DFT results

We ran AM05 on Ti3PbO (space group Pm-3m) (on the lattice of Ti3SnO) and found that its near-Fermi-level density of states (DOS, window half-width ≈ 0.2 eV) is 1.310 states/eV per atom, its spin polarization near the Fermi level is -7.94 % and its maximum spin magnetic moment on a single atom is 0.485 μ_B.
We ran HSEsol on UIr₂Ge₂ (space group I4/mmm, no. 139) (biaxially strained by +3% in the (001) plane) (remark: not the ground state) and found that its near-Fermi-level density of states (DOS, window half-width ≈ 0.2 eV) is 0.359 states/eV per atom, its spin polarization near the Fermi level is 14.36 % and its maximum spin magnetic moment on a single atom is 2.160 μ_B.
When TaNbW2 (space group Pmmm) (+3% biaxial strain in the (001) plane) is calculated with rSCAN, the near-Fermi-level density of states (DOS, window half-width ≈ 0.2 eV) is 0.677 states/eV per atom and the average Fermi velocity is 6.665 10⁵ m/s.
We ran PBEsol on Pd₂AuSn₄ (space group R3̄m, no. 166) (2.5 GPa) and found that its near-Fermi-level density of states (DOS, window half-width ≈ 0.2 eV) is 0.333 states/eV per atom.
We ran rev-vdW-DF2 on Au4TeSe5 (space group I4/m) (on the lattice of Ag4TeSe5) and found that its near-Fermi-level density of states (DOS, window half-width ≈ 0.2 eV) is 0.462 states/eV per atom.
We ran HSE06 on MgScIr₄ (space group F4̄3m, no. 216) and found that its near-Fermi-level density of states (DOS, window half-width ≈ 0.2 eV) is 0.680 states/eV per atom.
We ran PBEsol on PtCuPTe₂ (space group Cmc2₁, no. 36) and found that its near-Fermi-level density of states (DOS, window half-width ≈ 0.2 eV) is 0.235 states/eV per atom.
When W₂SeTe₃ (space group Pm, no. 6) (biaxially strained by +1.5% in the (001) plane) is calculated with HSE06+D3(BJ), the near-Fermi-level density of states (DOS, window half-width ≈ 0.2 eV) is 0.110 states/eV per atom.
When rutile VO₂ (space group P4₂/mnm, no. 136) (under uniaxial strain of +3% in the [110] direction, other dimensions fixed) is calculated with r2SCAN, the near-Fermi-level density of states (DOS, window half-width ≈ 0.2 eV) is 0.476 states/eV per atom, the spin polarization near the Fermi level is 100 %, the maximum spin magnetic moment on a single atom is 1.187 μ_B, the energy relative to the unstrained structure is 12.47 meV per atom and the axial stress under uniaxial loading (tensile positive) is 13.27 GPa.
When TiCr₅Ga₂ (space group P4̄m2, no. 115) (under uniaxial strain of +3% in the [100] direction) is calculated with PBEsol, the near-Fermi-level density of states (DOS, window half-width ≈ 0.2 eV) is 0.778 states/eV per atom, the energy relative to the unstrained structure is 9.707 meV per atom and the axial stress under uniaxial loading (tensile positive) is 8.568 GPa.
We ran PBEsol on Sc2Au2Zn3 (space group C2/m) (+2.4% biaxial strain in the (100) plane, other dimensions held) and found that its near-Fermi-level density of states (DOS, window half-width ≈ 0.2 eV) is 0.520 states/eV per atom, its energy relative to the unstrained structure is 13.55 meV per atom and its mean in-plane stress (negative in compression) is 5.195 GPa.
We ran r2SCAN on TiMoAs₂ (space group Pmc2₁, no. 26) and found that its near-Fermi-level density of states (DOS, window half-width ≈ 0.2 eV) is 0.407 states/eV per atom.
We ran HSE06 on TiNb₂Ru₄Al (space group R3̄m, no. 166) and found that its near-Fermi-level density of states (DOS, window half-width ≈ 0.2 eV) is 0.207 states/eV per atom.
We ran vdW-DF2 on PtCuGaMg (space group F-43m) and found that its near-Fermi-level density of states (DOS, window half-width ≈ 0.2 eV) is 0.294 states/eV per atom and its average Fermi velocity is 10.89 10⁵ m/s.
We ran r2SCAN on Ir4Mn (space group R-3m) (remark: not the ground state) and found that its near-Fermi-level density of states (DOS, window half-width ≈ 0.2 eV) is 0.825 states/eV per atom, its spin polarization near the Fermi level is 8.96 % and its maximum spin magnetic moment on a single atom is 3.680 μ_B.
When Y₂AgCd (space group P4/mmm, no. 123) (biaxially strained by +2.4% in the (001) plane) is calculated with PBEsol, the near-Fermi-level density of states (DOS, window half-width ≈ 0.2 eV) is 0.948 states/eV per atom, the average Fermi velocity is 2.949 10⁵ m/s and the mean in-plane stress (negative in compression) is 1.865 GPa.
We ran PBEsol on NbPt2Ni (space group I4/mmm) and found that its near-Fermi-level density of states (DOS, window half-width ≈ 0.2 eV) is 0.485 states/eV per atom, its average Fermi velocity is 4.454 10⁵ m/s, its Voigt–Reuss–Hill shear modulus is 119.4 GPa, its polycrystalline Young's modulus (Hill) is 312.1 GPa, its elastic constant C11 is 370.2 GPa and its elastic constant C12 is 229.6 GPa.
When Ni₂Al₃ (space group I4/mmm, no. 139) is calculated with r²SCAN+rVV10, the near-Fermi-level density of states (DOS, window half-width ≈ 0.2 eV) is 0.248 states/eV per atom.
We ran PBEsol on Ti₃Co₅ (space group Cmmm, no. 65) (under uniaxial strain of -0.5% in the [001] direction) and found that its near-Fermi-level density of states (DOS, window half-width ≈ 0.2 eV) is 0.664 states/eV per atom, its spin polarization near the Fermi level is -13.48 %, its maximum spin magnetic moment on a single atom is 0.364 μ_B, its energy relative to the unstrained structure is 0.285 meV per atom and its axial stress under uniaxial loading (tensile positive) is -0.960 GPa.
We ran rMS-RPBEl on Cu₂NiSn (space group P4/mmm, no. 123) (under uniaxial strain of -1.5% in the [110] direction) and found that its near-Fermi-level density of states (DOS, window half-width ≈ 0.2 eV) is 0.426 states/eV per atom, its average Fermi velocity is 7.273 10⁵ m/s, its energy relative to the unstrained structure is 2.045 meV per atom and its axial stress under uniaxial loading (tensile positive) is -3.020 GPa.
We ran PBEsol on Ni₃In (space group I4/mmm, no. 139) and found that its near-Fermi-level density of states (DOS, window half-width ≈ 0.2 eV) is 1.352 states/eV per atom, its average Fermi velocity is 1.881 10⁵ m/s, its Voigt–Reuss–Hill shear modulus is 58.61 GPa, its polycrystalline Young's modulus (Hill) is 158.4 GPa, its elastic constant C11 is 231.5 GPa and its elastic constant C12 is 137.6 GPa.
We ran PBEsol on monoclinic Pt₃Si ((001)-plane biaxial strain: +1.5%, cell clamped out of plane) and found that its near-Fermi-level density of states (DOS, window half-width ≈ 0.2 eV) is 0.225 states/eV per atom, its energy relative to the unstrained structure is 10.46 meV per atom and its mean in-plane stress (negative in compression) is 7.330 GPa.
We ran HSE06 on Zr₆C₃N (space group C2, no. 5) and found that its near-Fermi-level density of states (DOS, window half-width ≈ 0.2 eV) is 0.364 states/eV per atom.
When ZnNi₅ (space group Cmmm, no. 65) is calculated with HSE06, the near-Fermi-level density of states (DOS, window half-width ≈ 0.2 eV) is 0.338 states/eV per atom, the spin polarization near the Fermi level is -43.16 % and the maximum spin magnetic moment on a single atom is 0.790 μ_B.